First-principles data

| compound | case | functional | remark | optical permittivity perpendicular to c | optical permittivity along c |
|---|---|---|---|---|---|
| cation-deficient wurtzite Zn0.67Mg0.33O with 4.17% of cation sites vacant to compensate Ga on 8.33% of cation sites | stress-free, one quasi-random Zn26Mg16Ga4O48 cell | hybrid DFT (HSE06) | the same calculation in r2SCAN+rVV10 missed its lab check | 3.27 | 3.32 |